* F-covered amorphous HfO2 (6.7 F atoms/nm²), ligand transfer F* + Ga(CH3)3 → CH3* + GaF(CH3)2, which hands CH3 to a top Hf atom (originally bonded to 5 F and 1 O), 1.19 nm² supercell: r²SCAN+rVV10 (remark: one patch of a glass that a learned potential made; the saddle may be that of another motion; the surface is metastable, as it has a lower form) Bader charge of the reacting Hf atom at the transition state 2.69 e, Bader charge of the reacting F atom at the transition state -0.78 e, Bader charge of the reacting Ga atom at the transition state 1.50 e, Bader charge of the reacting C atom at the transition state -0.50 e